compound, space group, functional, remark, magnetic moment [μB per atom]
monoclinic Ti(TeO3)2, "P21, No. 4", r2SCAN+rVV10, -, 0.00
Ag5Ge2Cl9, P-1, r2SCAN, -, 0.00
CaNi4In, F-43m, r2SCAN, the magnetic order is undecided, 0.10
monoclinic AgHgSbTe3, "Cc, No. 9", PBE, -, 0.00
monoclinic NaTlCr2O4, "C2/m, No. 12", PBE, -, 0.00
CeNiAs2, P4/nmm, r2SCAN, -, 0.01
CsSc(SeO4)2, P-3, HSE06, -, 0.00
Be10Al2C5N2, P-3m1, r2SCAN, -, 0.00